Calculations on a molybdenum atom occupying a gallium lattice site in beta-Ga2O3 (space group C2/m) (charge 0, spin 3/2, on the Ga site with 6 O at a mean 2.00 Å, about Cs symmetry, nucleus: Mo with 6 O at 2.06 to 2.13 Å, part of the defect and with the most spin) with HSE06 (remark: transition-metal guests' couplings missed their lab check; the orbital term is left out, and may be large) yield a principal value of A(⁹⁵Mo) smallest in magnitude of 86.5 MHz, a middle-magnitude principal component of the molybdenum-95 hyperfine interaction of 88.1 MHz, a largest-magnitude principal component of the molybdenum-95 hyperfine interaction of 90.7 MHz and a ⁹⁵Mo Fermi-contact coupling A_FC (core-polarization part) of 16.9 MHz.